DFT results

## CsZnI$_{3}$ (Cmc2$_{1}$), at 1.5 gigapascals
GGA-PBEsol results
calculated E$_{gap}$: 2.78 eV

## PbGe$_{5}$ (P6$_{3}$mc)
WC results
calculated E$_{gap}$: 0.00 eV

## ZrVNb$_{2}$N$_{4}$ (P3m1), at the lattice parameters of ZrTaNb$_{2}$N$_{4}$
HSE06 hybrid DFT results
calculated E$_{gap}$: 0.00 eV

## CsGaSe$_{2}$ (C2/c), at 1 gigapascals
GLLB-SC results
calculated E$_{gap}$: 4.33 eV

## Cd$_{3}$SnSe$_{4}$ (I$\bar{4}$2m), uniaxially strained by +1% along [100]
HSEsol results
calculated E$_{gap}$: 1.51 eV

## Sn$_{5}$S$_{2}$SeTe$_{2}$ (C2/m)
HSE06 hybrid DFT results
calculated E$_{gap}$: 0.00 eV

## Sr$_{2}$ZnS$_{2}$F$_{2}$ (P$\bar{4}$m2)
SCAN results
calculated E$_{gap}$: 3.09 eV

## SrMg$_{6}$InGa (P4mm)
HSE06 hybrid DFT results
calculated E$_{gap}$: 0.00 eV

## BaZn$_{2}$Si (R$\bar{3}$m), at the lattice parameters of BaCu$_{2}$Si
HSE06 hybrid DFT results
calculated E$_{gap}$: 0.00 eV

## TaNb$_{2}$Au$_{6}$Al$_{3}$ (Cmmm)
GGA-PBEsol results
calculated E$_{gap}$: 0.00 eV

## Rb2SrCd2S4 (C2/m), -1% biaxial strain in the (001) plane
r²SCAN+D3(BJ) results
calculated E$_{gap}$: 2.24 eV

## niobium diphosphide (NbP$_{2}$) (Immm)
HSE06 hybrid DFT results
calculated E$_{gap}$: 0.00 eV

## BaAgP (P$\bar{6}$m2), uniaxially strained by -1.5% along [0001]
HSE06 hybrid DFT results
calculated E$_{gap}$: 0.75 eV

## In$_{3}$AlPAs$_{3}$ (R3m), uniaxially strained by -1.5% along [1$\bar{1}$00]
HSE06 hybrid DFT results
calculated E$_{gap}$: 1.01 eV

## TiTa$_{4}$ (R$\bar{3}$m), biaxial ε$_{∥}$ = -2.4%, (0001) plane
HISS results
calculated E$_{gap}$: 0.00 eV

## TaW$_{3}$CN$_{3}$ (Pmm2), at the lattice parameters of VW$_{3}$CN$_{3}$
r²SCAN+SOC results
calculated E$_{gap}$: 0.00 eV

## PdAl (P213), +2.25% shear strain between [110] and [001]
HSE12s results
calculated E$_{gap}$: 0.00 eV

## alpha-TiPt, uniaxially strained by +3% along [001]
HSE06 hybrid DFT results
calculated E$_{gap}$: 0.00 eV

## SrCaLi$_{2}$P$_{2}$ (P$\bar{3}$m1)
HSE06 hybrid DFT results
calculated E$_{gap}$: 1.89 eV

## Y$_{2}$NS (P6$_{3}$/mmc), at the lattice parameters of Sc$_{2}$NS
HSE06 hybrid DFT results
calculated E$_{gap}$: 0.00 eV

## SnSiGe2 (Pm), +1% uniaxial strain along [010]
HSE06 hybrid DFT results
calculated E$_{gap}$: 0.00 eV

## Cu$_{2}$CdSnSeTe$_{3}$ (Cm), uniaxially strained by +3% along [010]
HISS results
calculated E$_{gap}$: 1.02 eV

## TiCuAl$_{4}$ (Amm2)
HSE06 hybrid DFT results
calculated E$_{gap}$: 0.00 eV

## PtAu$_{5}$ (C2/m), at 8 gigapascals
HSE06 hybrid DFT results
calculated E$_{gap}$: 0.00 eV